Calculated properties

Li3Pm2YS6 (C2/m) by r²SCAN shifted to the HSE06 gap (remark: 4f levels left out) → direct optical absorption onset E_onset at 1 μm⁻¹ 3.65 eV, calculated absorption onset energy minus bandgap 0.91 eV, direct optical absorption onset E_onset at 10 μm⁻¹ 3.72 eV, absorption coefficient at 589 nm from direct transitions 0.00 per μm, η_max of an ideal 0.5 μm thick solar cell (direct transitions only) 0.6 %
LiB5O7(OH)2 (P2_1/c) by DFT-HSE06 → calculated minimum vertical gap between the valence and conduction bands 7.97 eV, calculated band gap with SOC 7.97 eV